Simulation summary

Crystal & Symmetry & System & Functional & Remark & Result \\
\hline
Cs2Li4AsSb & Pmm2 & platinum atom occupying a lithium lattice site (Pt_Li) (next to 1 As, 3 Li and 2 Sb), 1 in 16 & optB88-vdW & doubtful & net μ_spin per cell 0.496 μ_B; largest single-site spin moment (m_max) 0.132 μ_B \\
Ti2ZnN(001) surface & Cmcm & 6.2 Å film & DFT (LDA) & - & surface energy 2.3 J/m2 \\
YZrCu4Si4 & P4/mmm & iron atom occupying a copper lattice site (Fe_Cu), 12.5% Fe & DFT-r2SCAN & - & DOS within ~0.4 eV of EF 0.256 states/eV per atom; spin polarization P close to the Fermi level -8.34 %; largest single-site spin moment (m_max) 1.822 μ_B \\
Hf2Ta2CN3 & P-3m1 & Mo substituting for Ta, 1 in 8 & DFT-HSE06 & - & DOS within ~0.4 eV of EF 0.236 states/eV per atom \\
ScZr3Rh12 & P4/mmm & neutral zirconium-on-rhodium antisite defect (Zr_Rh) (site 4 of 5), 32-atom cell & vdW-DF3-opt1 & - & DOS within ~0.4 eV of EF 0.831 states/eV per atom \\
FeAsO4 & C2 & manganese atom occupying an iron lattice site (Mn_Fe), 1 in 4 & DFT-PBEsol & - & lattice constant a 7.645 angstrom; cell parameter along the b axis 7.112 angstrom; c lattice constant 5.401 angstrom; mean distance between the dopant and its 4 nearest neighbours 1.857 angstrom; volume change per atom -5.304 % \\
PdCu5Zn6 & Cmmm & neutral vacancy on the zinc sublattice (V_Zn) (next to 6 Cu, 2 Pd and 4 Zn), 36-atom cell & DFT (LDA) & - & DOS within ~0.4 eV of EF 0.290 states/eV per atom \\
MnIr2Co(100) surface & I-4m2 & 5.5 Å film & DFT-PBEsol & doubtful & net spin moment 0.8 μ_B/atom \\
HfZr2Ru3 & P4/mmm & tungsten atom occupying a hafnium lattice site (W_Hf), 1 in 4 & DFT-PBEsol & - & DOS within ~0.4 eV of EF 0.550 states/eV per atom \\
TeS & P212121 & neutral sulfur-on-tellurium antisite defect (S_Te) (site 2 of 2), 32-atom cell, S-rich & HSE06+D3(BJ) & doubtful: it includes the strain energy of another functional's geometry & defect formation enthalpy ΔHf -0.1 eV \\
ZnHfN2 & R-3m & - & DFT-r2SCAN & doubtful & conduction-band effective mass 0.51 m_0 \\
VMo5Ge2 & P-4m2 & - & BEEF-vdW & - & DOS within ~0.4 eV of EF 0.523 states/eV per atom \\
Ta5Ga2Si & Fmmm & - & BEEF-vdW & - & DOS within ~0.4 eV of EF 0.422 states/eV per atom \\
Sr2Pd2In3 & C2/m & - & r2SCAN+SOC & - & DOS within ~0.4 eV of EF 0.485 states/eV per atom \\
NaSrCuF6 & P312 & neutral argon at an interstitial site (Ar_i), 27-atom cell, from the pure elements & r2SCAN+D4 & - & defect formation enthalpy ΔHf 1.2 eV \\
Hf6AlAs2(10-10) surface & P-62m & 12.5 Å film & DFT-r2SCAN & - & surface energy 1.8 J/m2 \\